DFT results

formula & case & method & remark & result \\
\hline
SiN:H (Si-rich, amorphous, H content 13 at.%, model Si52N56H16) & reaction Si-Si + HCl → Si-Cl + H-Si of one molecule with one Si-Si bond, FS, typical 2.44 Å Si–Si bond with attacked Si (3 N, 1 Si) and leaving Si (3 N, 1 Si, angles to the bond 90°, 114°, 119°) & r2SCAN+rVV10 & the glass is a bond-switching model & distance between the attacked and leaving Si atoms 3.55 Å; distance between the attacked Si and the Cl of the molecule 2.16 Å; distance of the transferred hydrogen atom from the molecule's chlorine atom 2.20 Å; d(Si_leaving–H_transferred) 1.46 Å \\
amorphous Si40O70 (SiOₓ, x = 1.75) & reaction Si-Si + NH3 → Si-NH2 + H-Si of one molecule with one Si-Si bond, at one 2.37 Å bond picked for a low transition state, with the attacked Si bonded to 2 O and 2 Si, and the leaving Si to 3 O and 1 Si at angles of 103°, 112° and 117° to the bond, with the molecule beside it, before it reacts & r2SCAN+rVV10 & the glass is a bond-switching model & distance between the attacked and leaving Si atoms 2.35 Å; distance between the attacked Si and the N of the molecule 2.16 Å; distance of the transferred hydrogen atom from the molecule's nitrogen atom 1.02 Å; d(Si_leaving–H_transferred) 3.19 Å \\